First-principles data

Task: estimate the r²SCAN+rVV10 result for the reaction EtOH → OEt* + H* (by O-H scission, opening one of the surface's Si-O bonds; EtOH = ethanol) on amorphous SiO2 with a methylated surface, used as a model of SiOCH, having 2.8 Si-CH3 and 1.4 OH per square nanometer (1.45 nm² surface unit cell) (remark: one patch of a glass that a learned potential made; the slab may have a lower form).
Answer: H–O separation at the saddle point for the bond that forms 1.21 Å, O–Si separation at the saddle point for the bond that forms 1.75 Å, dTS(O–H) of the bond cleaved in the reaction 1.20 Å, dTS(O–Si) of the bond cleaved in the reaction 1.87 Å and TS imaginary frequency (lower bound) 1053 cm⁻¹

Task: estimate the r²SCAN+rVV10 result for the reaction O-H* + Ti(OiPr)4 → O-Ti(OiPr)3* + iPrOH (first ligand exchange) on a-HfO2 with 6.7 OH/nm² (surface cell area 1.19 nm²) (remark: crowded by its periodic images; one patch of a glass that a learned potential made).
Answer: R(H-O) in the transition-state geometry, new bond 1.25 Å, R(Ti-O) in the transition-state geometry, new bond 2.06 Å, TS bond length of the O–H bond that is cleaved 1.20 Å, TS bond length of the Ti–O bond that is cleaved 2.99 Å and lower bound on ν_imag at the transition state 745 cm⁻¹

Q: What does r²SCAN+rVV10 give for the reaction Ru(PhEt)(Et-chd·H)* + H2 → RuH(PhEt)(Et-chd·H)* + H* (with that H on an atom that held the fragment) on amorphous Al2O3 with 7.2 OH per nm², carrying the product of O-H* + Ru(PhEt)(Et-chd) → O-Ru(PhEt)(Et-chd·H)* (1.11 nm² cell) (remark: one patch of a glass that a learned potential made; the reference surface relaxed to a lower form; the slab has a lower form; the surface rearranged as it relaxed)?
A: The H–O separation at the saddle point for the bond that forms is 2.14 Å, the Ru–H separation at the saddle point for the bond that forms is 2.60 Å, the H-H distance at the transition state, for a bond that the reaction breaks is 0.76 Å and the TS imaginary frequency (lower bound) is 193 cm⁻¹.

Q: What does r²SCAN+rVV10 give for the reaction RuCpEt(CO)2 → C9H9O2Ru* + H* (by C-H scission; RuCpEt(CO)2 = dicarbonyl(cyclopentadienyl)(ethyl)ruthenium) on model native oxide of Cu: Cu2O(100), bridging OH coverage 5.6 per nm² (1.43 nm² surface unit cell)?
A: The H–O separation at the saddle point for the bond that forms is 1.30 Å, the C–Cu separation at the saddle point for the bond that forms is 1.94 Å, the dTS(C–H) of the bond cleaved in the reaction is 1.34 Å and the TS imaginary frequency (lower bound) is 921 cm⁻¹.

Task: estimate the r²SCAN+rVV10 result for the reaction C11H19O2* + H2 → Hthd + H* at a full inhibitor layer of 2,2,6,6-tetramethyl-3,5-heptanedione (enol) (bound by Hthd + NH2* → C11H19O2* + NH3; 1.7 per nm²) on amorphous Si3N4 with surface densities of 4.3 NH2 and 4.3 NH per nm² (1.16 nm² surface unit cell) (remark: crowded by its periodic images; one patch of a glass that a learned potential made; the slab has a lower form).
Answer: H–O separation at the saddle point for the bond that forms 1.03 Å, H–Si separation at the saddle point for the bond that forms 1.50 Å, H-H distance at the transition state, for a bond that the reaction breaks 1.19 Å, dTS(O–Si) of the bond cleaved in the reaction 2.15 Å, TS imaginary frequency (lower bound) 112 cm⁻¹ and zero-point energy difference between the transition state and the separated reactants 0.25 eV